Computed values

Formula & System & Method & Remark & Result \\
\hline
tetragonal-phase (P4mm) PbTiO3(001) with SrO-terminated SrRuO3(001) top and bottom contacts shorted together & 17 cation planes thick, ending in TiO2, cubic perovskite SrRuO3 strained to fit the film, abrupt single-domain model, with Sn in place of all the outermost cations at its top interface, polarized toward the top interface & r2SCAN+rVV10 & not checked against measurements & out-of-plane strain ε_zz in the middle of the film (vs. bulk at the same in-plane lattice constants) -4.5 %; bulk value of the average out-of-plane cation–anion polar shift 0.41 Å \\
shorted ferroelectric capacitor with P4mm BaTiO3(001) meeting the terminal Ir plane of IrAl(001) at both interfaces & 16 cation planes thick, ending in TiO2 below and BaO above, CsCl-type IrAl strained to fit the film, abrupt single-domain model, polarized away from the top interface & r2SCAN+rVV10 & not checked against measurements; the electrode is strained by up to 6.2% & out-of-plane strain ε_zz in the middle of the film (vs. bulk at the same in-plane lattice constants) -0.1 % \\